First-principles data

diarsenic pentaselenide (Fdd2), Sb_Se (next to 1 As and 1 Se), 1 in every 20 substituted
functional: hybrid DFT (HSE06)
remark: doubtful: it includes the strain energy of another functional's geometry
substitution energy: 1.09 eV

Y7Ga3N2 (P2/m), Al substituting for Ga (16-fold site), 1 in 6
functional: DFT (PBEsol)
substitution energy: 0.34 eV

B2 iron monoaluminide, Mo_Fe, 1 in every 16 substituted
functional: MACE-MPA-0 (machine-learned potential)
substitution energy: 1.23 eV

Al₆P₂As₃Sb (P3m1), Te_As (site 3 of 3), 1 in every 12 substituted
functional: DFT (r2SCAN)
substitution energy: 1.50 eV